Simulation summary

- CdGa2S2Se2 (space group P1), keeping the MnGa2S2Se2 lattice: PET-OMat-S (machine-learned potential) shear modulus (Hill average) 21.31 GPa, Young's modulus (Hill average) 54.84 GPa, Poisson's ratio (Hill average) 0.287, longitudinal speed of sound in a polycrystal 3.903 km/s, transverse speed of sound in a polycrystal 2.135 km/s, elastic Debye temperature 245.5 K
- delafossite ScCuO2 (space group R-3m): r2SCAN shear modulus (Hill average) 46.83 GPa, Young's modulus (Hill average) 127.2 GPa, elastic constant C11 222.0 GPa, elastic constant C12 72.61 GPa, elastic constant C13 105.6 GPa
- Mg6Ni2Ag (space group P-3m1): MACE-MPA-0 (machine-learned potential) shear modulus (Hill average) 18.88 GPa, Young's modulus (Hill average) 51.20 GPa, elastic constant C11 97.09 GPa, elastic constant C12 52.35 GPa, elastic constant C13 31.77 GPa, elastic constant C33 107.0 GPa
- rhombohedral WS2: GFN1-xTB (tight binding) (remark: doubtful: it relaxed to a cell whose proportions differ from the given one's by over 8%) shear modulus (Hill average) 38.56 GPa, Young's modulus (Hill average) 95.87 GPa, energy relative to the trigonal prismatic (2H) structure -1.13 meV/atom, Poisson's ratio (Hill average) 0.243; vs experiment: WS2 (P63/mmc): Young's modulus = 302.4 GPa (monolayer)
- FeCoPtNi5 (space group Pmm2): EAM (force field) shear modulus (Hill average) 67.59 GPa, Young's modulus (Hill average) 180.6 GPa, Poisson's ratio (Hill average) 0.336, longitudinal speed of sound in a polycrystal 4.957 km/s, transverse speed of sound in a polycrystal 2.462 km/s, elastic Debye temperature 367.3 K
- Be3Cd3SeTe5 (space group P3m1): MACE-MPA-0 (machine-learned potential) shear modulus (Hill average) 19.13 GPa, Young's modulus (Hill average) 50.74 GPa, elastic constant C11 73.68 GPa, elastic constant C12 33.98 GPa, elastic constant C13 29.86 GPa, elastic constant C33 107.3 GPa
- VZn7 (space group Fm-3m): SevenNet-0 (machine-learned potential) shear modulus (Hill average) 20.31 GPa, Young's modulus (Hill average) 57.13 GPa, elastic constant C11 131.5 GPa, elastic constant C12 88.53 GPa, elastic constant C13 85.40 GPa, elastic constant C33 133.9 GPa
- In2AlP2As (space group Cm), keeping the In2GaP2As lattice: r2SCAN shear modulus (Hill average) 37.34 GPa, Young's modulus (Hill average) 95.38 GPa, Poisson's ratio (Hill average) 0.277, longitudinal speed of sound in a polycrystal 5.234 km/s, transverse speed of sound in a polycrystal 2.907 km/s
- NaLaTa2O6 (space group Fm-3m): MACE-MPA-0 (machine-learned potential) shear modulus (Hill average) 60.52 GPa, Young's modulus (Hill average) 165.4 GPa, elastic constant C11 395.6 GPa, elastic constant C12 112.5 GPa, elastic constant C44 31.40 GPa, Poisson's ratio (Hill average) 0.367
- CdHg3ZnTe5 (space group R3m): MACE-MPA-0+D3(BJ) (machine-learned potential) shear modulus (Hill average) 12.99 GPa, Young's modulus (Hill average) 35.23 GPa, elastic constant C11 62.69 GPa, elastic constant C12 31.78 GPa, elastic constant C13 26.99 GPa, elastic constant C33 69.61 GPa
- Sr2CdO2I2 (space group C2/m): r2SCAN shear modulus (Hill average) 14.86 GPa, Young's modulus (Hill average) 38.96 GPa, Poisson's ratio (Hill average) 0.311, longitudinal speed of sound in a polycrystal 3.232 km/s, transverse speed of sound in a polycrystal 1.693 km/s
- Cs2PtBi2 (space group Cmcm), keeping the Cs2PtSb2 lattice: MACE-MPA-0 (machine-learned potential) shear modulus (Hill average) 8.23 GPa, Young's modulus (Hill average) 21.90 GPa, Poisson's ratio (Hill average) 0.330, longitudinal speed of sound in a polycrystal 2.136 km/s, transverse speed of sound in a polycrystal 1.076 km/s, elastic Debye temperature 104.2 K
- Ti5AgIn4 (space group P4/mmm): PET-OMat-S (machine-learned potential) shear modulus (Hill average) 50.13 GPa, Young's modulus (Hill average) 127.6 GPa, elastic constant C11 151.9 GPa, elastic constant C12 56.50 GPa, elastic constant C13 72.51 GPa, elastic constant C33 136.4 GPa
- Gd3FeIn (space group Pm-3m): PET-OMat-S (machine-learned potential) shear modulus (Hill average) 11.81 GPa, Young's modulus (Hill average) 32.05 GPa, elastic constant C11 52.58 GPa, elastic constant C12 29.79 GPa, elastic constant C44 12.09 GPa, Poisson's ratio (Hill average) 0.357
- Cu2SnS2Te (space group Imm2): PBEsol shear modulus (Hill average) 25.00 GPa, Young's modulus (Hill average) 66.85 GPa, Poisson's ratio (Hill average) 0.337, longitudinal speed of sound in a polycrystal 4.304 km/s, transverse speed of sound in a polycrystal 2.134 km/s, elastic Debye temperature 254.3 K
- SiSn (space group P63mc): r2SCAN shear modulus (Hill average) 42.05 GPa, Young's modulus (Hill average) 103.3 GPa, elastic constant C11 124.3 GPa, elastic constant C12 38.45 GPa, elastic constant C13 27.38 GPa
- V3Mo3Ge2 (space group Pmm2): MACE-MPA-0 (machine-learned potential) shear modulus (Hill average) 100.6 GPa, Young's modulus (Hill average) 258.7 GPa, Poisson's ratio (Hill average) 0.286, longitudinal speed of sound in a polycrystal 6.303 km/s, transverse speed of sound in a polycrystal 3.450 km/s, elastic Debye temperature 470.9 K
- RbMnCl3 (space group Pm-3m): MACE-MPA-0 (machine-learned potential) shear modulus (Hill average) 19.01 GPa, Young's modulus (Hill average) 49.24 GPa, Poisson's ratio (Hill average) 0.295, longitudinal speed of sound in a polycrystal 4.582 km/s, transverse speed of sound in a polycrystal 2.471 km/s, elastic Debye temperature 276.1 K
- GdSb2O4Cl (space group P4/mmm): PBEsol shear modulus (Hill average) 44.43 GPa, Young's modulus (Hill average) 113.6 GPa, elastic constant C11 190.0 GPa, elastic constant C12 100.9 GPa, elastic constant C13 36.45 GPa, elastic constant C33 104.2 GPa
- TaMoCo6 (space group I4mm): SevenNet-0 (machine-learned potential) shear modulus (Hill average) 59.91 GPa, Young's modulus (Hill average) 166.1 GPa, elastic constant C11 294.1 GPa, elastic constant C12 230.3 GPa, elastic constant C13 214.6 GPa, elastic constant C33 289.1 GPa
- SrAg2Al3 (space group P6/mmm): PET-OMat-S (machine-learned potential) shear modulus (Hill average) 37.03 GPa, Young's modulus (Hill average) 93.58 GPa, elastic constant C11 103.2 GPa, elastic constant C12 38.92 GPa, elastic constant C13 45.98 GPa, elastic constant C33 130.5 GPa
- In4GeSb2Te (space group I-42m): SG4 shear modulus (Hill average) 19.09 GPa, Young's modulus (Hill average) 49.83 GPa, elastic constant C11 58.92 GPa, elastic constant C12 34.55 GPa, elastic constant C13 33.90 GPa, elastic constant C33 60.22 GPa
- Mo2Ru3 (space group P3m1): PET-OMAD-S (machine-learned potential) shear modulus (Hill average) 34.46 GPa, Young's modulus (Hill average) 99.39 GPa, elastic constant C11 409.5 GPa, elastic constant C12 265.6 GPa, elastic constant C13 182.8 GPa, elastic constant C33 497.6 GPa
- ZnHfO3 (space group R3c): PBEsol shear modulus (Hill average) 79.19 GPa, Young's modulus (Hill average) 208.4 GPa, elastic constant C11 314.2 GPa, elastic constant C12 153.6 GPa, elastic constant C13 128.8 GPa
- LiVIrAl (space group F-43m): PBEsol shear modulus (Hill average) 98.74 GPa, Young's modulus (Hill average) 249.7 GPa, elastic constant C11 258.2 GPa, elastic constant C12 135.9 GPa, elastic constant C44 136.1 GPa, Poisson's ratio (Hill average) 0.264
- Al3NP2 (space group P3m1), keeping the Ga3NP2 lattice: r2SCAN shear modulus (Hill average) 51.82 GPa, Young's modulus (Hill average) 132.4 GPa, elastic constant C11 159.7 GPa, elastic constant C12 68.36 GPa, elastic constant C13 52.04 GPa
- CaN6 (space group P21/m): r2SCAN (remark: doubtful: the cell is unstable against strain in DFT) shear modulus (Hill average) 11.96 GPa, Young's modulus (Hill average) 32.59 GPa, Poisson's ratio (Hill average) 0.363, longitudinal speed of sound in a polycrystal 4.941 km/s, transverse speed of sound in a polycrystal 2.292 km/s, elastic Debye temperature 327.4 K
- La4Ni6Au2SiGe7 (space group I-42m): SevenNet-0 (machine-learned potential) shear modulus (Hill average) 28.85 GPa, Young's modulus (Hill average) 79.59 GPa, elastic constant C11 133.0 GPa, elastic constant C12 87.51 GPa, elastic constant C13 99.26 GPa, elastic constant C33 162.4 GPa
- Zn4Hg3Se3Te4 (space group R3m): Stillinger-Weber (force field) shear modulus (Hill average) 18.35 GPa, Young's modulus (Hill average) 49.47 GPa, elastic constant C11 77.71 GPa, elastic constant C12 41.61 GPa, elastic constant C13 40.59 GPa, elastic constant C33 87.26 GPa
- NaLuTe2 (space group P3m1), P3m1-ordered, unlike-pair fraction 38%: PET-OMAD-S (machine-learned potential) shear modulus (Hill average) 10.86 GPa, Young's modulus (Hill average) 28.93 GPa, highest zone-centre vibration of the computed cell 179.1 cm⁻¹, energy relative to the P63/mmc order 89.70 meV/atom, Poisson's ratio (Hill average) 0.332, longitudinal speed of sound in a polycrystal 2.612 km/s
- K2BaCd2Se4 (space group C2/m): PBEsol shear modulus (Hill average) 8.94 GPa, Young's modulus (Hill average) 22.87 GPa, Poisson's ratio (Hill average) 0.279, longitudinal speed of sound in a polycrystal 2.585 km/s, transverse speed of sound in a polycrystal 1.431 km/s
- MgY2Ag (space group P4/mmm): PET-OMat-S (machine-learned potential) shear modulus (Hill average) 24.65 GPa, Young's modulus (Hill average) 63.41 GPa, elastic constant C11 77.45 GPa, elastic constant C12 41.34 GPa, elastic constant C13 38.89 GPa, elastic constant C33 58.06 GPa